{"compound": "wurtzite MgSe", "space_group": "P6_3mc", "system": "Hf_Mg center, substituted fraction x = 1/24", "method": "AM05", "remark": "doubtful: the moment doesn't fit the electron count, so bands are partly filled on this k-mesh", "net spin moment of the cell [μB]": 1.745, "largest spin moment on one atom [μB]": 0.987}
{"compound": "monoclinic Ba3In2Ge4", "space_group": "C2/m", "system": "Sb_Ge center (next to 3 In), substituted fraction x = 1/12", "method": "optB88-vdW", "remark": "doubtful: it includes the strain energy of another functional's geometry", "substitution energy [eV]": -0.34}
{"compound": "hexagonal CaAuAs", "space_group": "P-6m2", "method": "r2SCAN+rVV10+SOC", "density of states within about 0.2 eV of the Fermi level [states/eV per atom]": 0.243, "mean Fermi velocity [10⁵ m/s]": 4.420}
{"compound": "wolframite-type ZnWO4", "system": "Sc_Zn center, substituted fraction x = 1/4", "method": "r2SCANh", "theoretical widest gap near the Fermi level [eV]": 3.471, "theoretical gap between filled and empty levels [eV]": 0.746, "net spin moment of the cell [μB]": 1, "largest spin moment on one atom [μB]": 0.393}
{"compound": "orthorhombic InGa2P2As", "space_group": "Imm2", "method": "r2SCANh", "volume [Å³ per atom]": 22.7}
{"compound": "Sc3AgRh2Ge3", "space_group": "Amm2", "method": "hybrid DFT (HSE06)", "remark": "doubtful: the cell and its end members may not have kept one structure", "energy of mixing from ScRhGe and ScAgGe in the P-62m structure [meV/atom]": 39.12}
{"compound": "AlB2-type ScZn2", "method": "r2SCAN+rVV10", "volume [Å³ per atom]": 16.9}
{"compound": "tetragonal YbCu2Si2 (100)", "space_group": "I4/mmm", "system": "7.8 Å thick film", "measured": "bulk YbCu2Si2 (ThCr2Si2 type, I4/mmm): band gap 0 eV (a metal, no gap)", "method": "HISS", "theoretical band gap [eV]": 0.00}
{"compound": "trigonal SnGe3C2", "space_group": "P3m1", "system": "neutral V_C center (next to 1 Ge and 3 Sn), 24-atom supercell", "method": "r2SCAN+D3(BJ)", "density of states within about 0.4 eV of the Fermi level [states/eV per atom]": 0.217}
{"compound": "nine-layer rhombohedral BaRuO3", "system": "La_Ba center (site 2 of 2), substituted fraction x = 1/6", "method": "DFT (PBEsol)", "density of states within about 0.4 eV of the Fermi level [states/eV per atom]": 0.576}
{"compound": "rhombohedral Ti2AgAl3", "space_group": "R-3m", "system": "Sn_Al center, substituted fraction x = 1/12", "method": "DFT (r2SCAN)", "lattice constant a [Å]": 5.256, "lattice constant c [Å]": 12.41, "mean distance from the doped site to its 6 nearest neighbours [Å]": 2.714, "change in volume per atom [%]": 1.844}
{"compound": "Hf3IrAu2Al3", "space_group": "P-62m", "system": "(10-10) surface, 17.3 Å film", "method": "r2SCAN+SOC", "work function [eV]": 3.68}
{"compound": "rhombohedral InFeB2O6", "space_group": "R-3", "system": "Hg_In center, substituted fraction x = 1/7", "method": "HSEsol", "remark": "not the ground state", "theoretical widest gap near the Fermi level [eV]": 2.425, "net spin moment of the cell [μB]": 34, "largest spin moment on one atom [μB]": 4.277}
{"compound": "Y2Pt2Sn", "space_group": "P4/mbm", "system": "Ni substituting for Pt, 1 in 12", "method": "DFT (PBEsol)", "lattice constant a [Å]": 7.597, "lattice constant c [Å]": 3.677, "mean distance from the doped site to its 9 nearest neighbours [Å]": 2.860, "change in volume per atom [%]": -0.764}
{"compound": "tetragonal IrIn3", "space_group": "P4_2/mnm", "system": "Al_In center (8-fold site), substituted fraction x = 1/24", "method": "r2SCAN+SOC", "remark": "doubtful: it includes the strain energy of another functional's geometry", "substitution energy [eV]": -0.28}
{"compound": "rhombohedral YSc2AlO6", "space_group": "R3", "system": "Si_Al center, substituted fraction x = 1/4", "method": "PET-OMat-S (machine-learned potential)", "substitution energy [eV]": 1.72}